Computed values

According to HSE, the InAl4P3Sb2 (11-20) surface in R3m (slab thickness = 4.1 Å) has a surface formation energy of 0.52 J/m².

At the MS0 level, a (010) thin film of AlCu (ca. 8 Å thick, in the ordered crystal's own setting, outermost Al sites occupied by Ti) shows a work function φ of 4.51 eV.